First-principles data

Q: What does r2SCAN+rVV10 give for C12H10MnN2O6 [C2/c, #15] (remark: without LO-TO splitting)?
A: The top zone-centre optical mode is 3459 cm^-1.

Q: What does r2SCAN+rVV10 give for 3R-ZrCl2 [R3m, #160] (remark: without LO-TO splitting)?
A: The top zone-centre optical mode is 343 cm^-1.

Q: What does r2SCAN+rVV10 give for Sn4Bi2Se7 [C2/m, #12] (remark: without LO-TO splitting)?
A: The top zone-centre optical mode is 155 cm^-1.

Q: What does r²SCAN give for HfZnN2 [P3m1, #156] (remark: without LO-TO splitting)?
A: The top zone-centre optical mode is 708 cm^-1.

Task: estimate the r²SCAN result for Ru3Sr4O10 [Cmce, #64] (remark: without LO-TO splitting).
Answer: top zone-centre optical mode 681 cm^-1

Task: estimate the PBEsol+U result for Ru2CaBa3O9 [P-3m1, #164] (remark: without LO-TO splitting).
Answer: top zone-centre optical mode 776 cm^-1

Task: estimate the r²SCAN result for LaSbO4 [C2/c] (remark: without LO-TO splitting).
Answer: top zone-centre optical mode 715 cm^-1

Q: What does r²SCAN give for VInMg2O6 [R3, #146] (remark: without LO-TO splitting)?
A: The top zone-centre optical mode is 742 cm^-1.

Q: What does r²SCAN give for HoSeF [Pnma, #62] (remark: without LO-TO splitting)?
A: The top zone-centre optical mode is 475 cm^-1.

Task: estimate the r2SCAN+rVV10 result for MoRb2S4 [Pnma, #62] (remark: without LO-TO splitting).
Answer: top zone-centre optical mode 513 cm^-1

Q: What does r²SCAN give for Pt3Si4 [C2/m, #12] (remark: has imaginary modes; without LO-TO splitting)?
A: The top zone-centre optical mode is 375 cm^-1.

Q: What does r2SCAN+rVV10 give for AuCsO [I4/mmm, #139] (remark: without LO-TO splitting)?
A: The top zone-centre optical mode is 549 cm^-1.